ordered Mg₂PtIn₀.₅Al₀.₅ in P-6m2, hexagonal, substitutional Sn impurity at the In site, 1-in-4 replacement by vdW-DF (remark: doubtful: it includes the strain energy of another functional's geometry) → ΔE_sub 0.0 eV
ScCo₂ (10-10) surface in P6₃/mmc, hexagonal, d_slab = 8.2 Å by HSE03 → theoretical band gap 0.0 eV [experimental value: bulk ScCo2 (MgCu2 type, Fd-3m): band gap 0 eV (a metal, no gap)]
MoPt₅ (10-10) surface in P-62m, hexagonal, d_slab = 16.6 Å by HSE06 → theoretical band gap 0.0 eV
Ta₂MoO₆ (001) surface in P4₂/mnm, tetragonal, d_slab = 12.8 Å by HSE12s+SOC (remark: doubtful: the cell isn't fully relaxed) → EA 3.5 eV
Sc₆MnAs₂, (10-10)-oriented slab, ~12 Å thick, indexed on the ordered crystal's axes by HSE06 → theoretical band gap 0.0 eV
Fe₂CoAl₄ in I4/mmm, tetragonal, neutral Co on the Al site, periodic cell with 28 atoms by r²SCAN (remark: doubtful) → degree of spin polarisation around EF -36.65 %, net spin magnetization integrated over the cell 11.05 Bohr magnetons, maximum local spin moment 1.933 Bohr magnetons
SrMgAg in Fmmm by PET-OMat-S (machine-learned potential) → volume per atom 29 Å^3/atom
MoSi in P4/nmm, tetragonal by r²SCAN → lattice parameter a 3.182 Å, unit-cell parameter c 5.499 Å
HfSn2PtSe8, sheet by PBEsol → EA 4.9 eV
ordered Zn₀.₉₃₇₅Cd₀.₀₆₂₅S₀.₆₂₅Te₀.₃₇₅ in P3m1, trigonal, widely separated impurity pair by PBEsol → pair interaction energy E_int (negative values indicate attraction) -0.042 eV
Mg₃La₂Co₂ in C2/m, monoclinic by PBEsol → volume per atom 22 Å^3/atom
Ti2NbCN2 in I4mm, (110) surface, 4.3 Å film by PBEsol → surface energy 1.6 J m-2
Na₂AgAsS₄ in I-4, tetragonal by PBEsol → bulk modulus 31 GPa
PtNi₃Cu₂Al₄ (11-20) surface in P3m1, trigonal, d_slab = 8.0 Å by r²SCAN → D(E) averaged from about 0.2 eV below to about 0.2 eV above EF 0.499 states/eV per atom
AgAs₂ in P2₁/c, monoclinic, substitutional Cu impurity at the Ag site, 1-in-8 replacement by LDA (remark: doubtful: it includes the strain energy of another functional's geometry) → ΔE_sub 0.0 eV
La₂Pt₃Sn in P6₃/mmc, hexagonal, substitutional Sb impurity at the Sn site, 1-in-6 replacement by PBEsol → D(E) averaged from about 0.4 eV below to about 0.4 eV above EF 0.691 states/eV per atom